## Si–N scission of a water-solvated silicon nitride cluster (Si(NHSiH3)3-NH2) by H3PO4 in combination with the H3O⁺ cation, 3 additional explicit water molecules, 1 M preassociated etchant, associative pathway
r²SCAN-D4/SMD//B3LYP-D4 results
remark: this method missed its lab check
ΔGRC relative to isolated reactants (T = 25 °C): -11.9 kJ/mol
activation free energy from the separated reactants to the first transition state (Si–O bond formation) at 25 °C: -2.5 kJ/mol
free energy of intermediate 1 (adduct) at 25 °C with respect to the separated reactants: -20.1 kJ/mol
ΔG of TS2 vs. separated reactants (H transfer, 25 °C): -25.3 kJ/mol
ΔG(separated reactants → adduct Int2) at 25 °C: -43.2 kJ/mol
ΔG(separated reactants → Si-N cleavage TS3) at 25 °C: -25.9 kJ/mol

## aqueous-phase hydrolysis of the B–N linkage in the cluster B(OH)2-NHBH2 modelling boron nitride, associative route in pure H₂O, 3 explicit waters in addition to the reactants
LC-ωPBE-D3(BJ)/SMD//B3LYP-D4 results
remark: this method missed its lab check
ΔGRC relative to isolated reactants (T = 25 °C): 17.6 kJ/mol
Gibbs free energy of TS2 (3 H transfers) relative to the separated reactants at 25 °C: 93.5 kJ/mol
ΔG(separated reactants → adduct Int2) at 25 °C: 63.5 kJ/mol
free energy of the product complex with respect to the isolated reactants at 25 °C: -14.0 kJ/mol

## aqueous Al-O scission with H2O2 as the etching species (no O-O cleavage, Al(OH)2(H2O)-OAl(OH)2(H2O) cluster for Al2O3), 3 added explicit waters, c(etchant) = 1 mol/L, via initial addition of the new group to the metal
ωB97M-V/C-PCM//B3LYP-D4 results
remark: this method missed its lab check; includes the metal's uptake of water; the metal may hold too few waters; forms with a further bridge, which can be much lower, were left out
ΔGRC relative to isolated reactants (T = 25 °C): -27.6 kJ/mol
ΔG of the second intermediate vs. separated reactants (bond intact, new ligand other than H2O on the metal, 25 °C): -23.6 kJ/mol
free energy of the third transition state (Al-O bond breaking with hydrogen transfer) with respect to the isolated reactants at 25 °C: 25.8 kJ/mol

## water attack on cluster-modeled TiO2 (Ti(OH)F2-OTi(OH)3) with Ti-O bond rupture in aqueous solution, 3 extra explicit H2O, pure water, hydrolysis reaction
ωB97M-V/C-PCM//B3LYP-D4 results
remark: this method missed its lab check; includes the metal's uptake of water; the metal may hold too few waters; forms with a further bridge, which can be much lower, were left out
ΔGRC relative to isolated reactants (T = 25 °C): -41.7 kJ/mol
ΔG‡ (Ti–O cleavage, 25 °C, vs. separated reactants): 18.9 kJ/mol
free energy of the product complex with respect to the isolated reactants at 25 °C: -13.4 kJ/mol